First-principles data

DFT-r2SCAN run on Ta5Mo10ZnGe5C12 (0001) surface (P31m), slab: large finished: adsorption energy E_ads of F at the r2SCAN level = -0.74 eV
DFT-r2SCAN run on Ti4Ir2N3 (0001) surface (P-3m1), slab: large finished: adsorption energy E_ads of F at the r2SCAN level = 0.20 eV
DFT-r2SCAN run on Ni2GeTe (10-11) surface (R3m), slab: large finished: adsorption energy E_ads of F at the r2SCAN level = -0.67 eV
DFT-r2SCAN run on Sc15Zr21B4C36 (001) surface (P4mm) finished: adsorption energy E_ads of F at the r2SCAN level = -0.93 eV
DFT-r2SCAN run on Zr25Te48 (0001) surface (P3), slab: large finished: adsorption energy E_ads of F at the r2SCAN level = 0.05 eV